compound  space group  functional  remark  result
Ca₂MnSbO₆  P2₁/m, no. 11  r²SCAN+U  -  average spin moment ms per Mn site including the moments it induces 4 Bohr magnetons
EuCr₂As₂  I4/mmm, no. 139  r²SCAN+U  -  average spin moment ms per Eu site including the moments it induces 7.05 Bohr magnetons; average spin moment ms per Cr site including the moments it induces 3.25 Bohr magnetons
Pr₂Co₂SiC  Immm, no. 71  r²SCAN  With all its spins parallel, the crystal lies 18 meV per spin above this order in r2SCAN, which is far less than in the model. So its spins don't follow the model, and none of these values can be relied on  average spin moment ms per Co site including the moments it induces 0.70 Bohr magnetons
FrNiI₃  P6₃/mmc, no. 194  r²SCAN+U+rVV10  -  average spin moment ms per Ni site including the moments it induces 2 Bohr magnetons
CrWO4  Pc  r²SCAN+U  -  average spin moment ms per Cr site including the moments it induces 3 Bohr magnetons; average spin moment ms per W site including the moments it induces 1 Bohr magnetons
MgMnV₂O₆  Cm, no. 8  r²SCAN+U  -  average spin moment ms per Mn site including the moments it induces 5 Bohr magnetons
AgCrHfS₄  P2/m, no. 10  r²SCAN  -  average spin moment ms per Cr site including the moments it induces 3 Bohr magnetons
NaPt(SO₄)₂  C2/m, no. 12  r²SCAN  -  average spin moment ms per Pt site including the moments it induces 1 Bohr magnetons
MnVF₅  Immm, no. 71  r²SCAN+U  -  average spin moment ms per Mn site including the moments it induces 5 Bohr magnetons; average spin moment ms per V site including the moments it induces 2 Bohr magnetons
Ti₃Mn₂Ga₃  P6̄2m, no. 189  r²SCAN  -  average spin moment ms per Mn site including the moments it induces 1.79 Bohr magnetons
Sr2GaTiO6  Fm-3m  r²SCAN  -  average spin moment ms per O site including the moments it induces 0.16 Bohr magnetons
CaFe₂Ga₂C  P4/mmm, no. 123  r²SCAN  -  average spin moment ms per Fe site including the moments it induces 1.8 Bohr magnetons